{"formula": "4H-SiC", "sg": "P63mc", "case": "As on Si's site next to Cl on C's site, 4H polytype, charge -1, spin 1/2, on the hexagonal site of C and the hexagonal site of Si, about C1 symmetry, nucleus: Si with 3 C at 1.83 to 1.84 Å and 1 Cl at 2.40 Å, with the most spin", "xc": "HSE", "remark": "the isotropic part lacks core polarization", "smallest-magnitude principal value of the ²⁹Si hyperfine tensor [MHz]": -47.9, "²⁹Si hyperfine parameter A_2 (principal values ordered by magnitude) [MHz]": -48.0, "²⁹Si principal hyperfine coupling constant of largest magnitude [MHz]": -165}
{"formula": "HfSiO4 (hafnium silicate)", "sg": "I4_1/amd", "case": "pair made of Hf-site Ti and O-site F, charge 0, spin 1/2, about Cs symmetry, nucleus: Si with 4 O at 1.63 to 1.64 Å, 3.58 Å from the atom with the most spin", "xc": "HSE", "remark": "the isotropic part lacks core polarization", "smallest-magnitude principal value of the ²⁹Si hyperfine tensor [MHz]": -2.08, "²⁹Si hyperfine parameter A_2 (principal values ordered by magnitude) [MHz]": -2.16, "²⁹Si principal hyperfine coupling constant of largest magnitude [MHz]": -3.50}